Calculated properties

Formula, Space group, measured, Functional, Result
triclinic Pb2Cu2F15, P-1, -, PBE, crystal density 4.22 g/cm³; decomposition energy ΔE_d (compound minus competing phases) 45 meV atom⁻¹; cohesive energy (E_coh) 3.07 eV per atom
monoclinic potassium azide, P2/m, "KN3 (body-centred tetragonal, I4/mcm): density 2.04 g/cm³", r2SCAN+rVV10, crystal density 2.06 g/cm³; decomposition energy ΔE_d (compound minus competing phases) 28 meV atom⁻¹; cohesive energy (E_coh) 4.05 eV per atom
hexagonal Na2CdGe, P63/mmc, -, r2SCAN, crystal density 3.76 g/cm³; decomposition energy ΔE_d (compound minus competing phases) 90 meV atom⁻¹; cohesive energy (E_coh) 1.90 eV per atom; N(E_F) 0.17 per eV per atom
LaRhIn5, P4/mmm, -, r2SCAN, crystal density 8.01 g/cm³; decomposition energy ΔE_d (compound minus competing phases) -28 meV atom⁻¹; cohesive energy (E_coh) 3.63 eV per atom; N(E_F) 0.33 per eV per atom
monoclinic Sr2YIrO6, P21/c, -, r2SCAN, crystal density 6.68 g/cm³; decomposition energy ΔE_d (compound minus competing phases) -20 meV atom⁻¹; cohesive energy (E_coh) 5.79 eV per atom; N(E_F) 0.32 per eV per atom
cubic CuSb2, Pa-3, -, r2SCAN, crystal density 7.62 g/cm³; decomposition energy ΔE_d (compound minus competing phases) 103 meV atom⁻¹; cohesive energy (E_coh) 2.89 eV per atom; N(E_F) 0.42 per eV per atom
rhombohedral Sr3CaHfO6, R-3c, -, r2SCAN, crystal density 5.75 g/cm³; decomposition energy ΔE_d (compound minus competing phases) 43 meV atom⁻¹; cohesive energy (E_coh) 6.09 eV per atom
Li2BaSn2N4, C2/m, -, r2SCAN, crystal density 6.06 g/cm³; cohesive energy (E_coh) 3.82 eV per atom
Rb2CoO3, Cmcm, -, r2SCAN+U, crystal density 3.87 g/cm³; decomposition energy ΔE_d (compound minus competing phases) 26 meV atom⁻¹
orthorhombic Cr2RuO6, Cmmm, -, PBE, crystal density 5.56 g/cm³; decomposition energy ΔE_d (compound minus competing phases) 20 meV atom⁻¹; cohesive energy (E_coh) 5.34 eV per atom; N(E_F) 0.40 per eV per atom
monoclinic Zr2Ti3Si4, P21/c, -, r2SCAN, crystal density 4.99 g/cm³; decomposition energy ΔE_d (compound minus competing phases) -76 meV atom⁻¹; cohesive energy (E_coh) 5.86 eV per atom; N(E_F) 0.56 per eV per atom
monoclinic Na2RuTaO6, P21/c, -, r2SCAN, crystal density 6.29 g/cm³; decomposition energy ΔE_d (compound minus competing phases) 20 meV atom⁻¹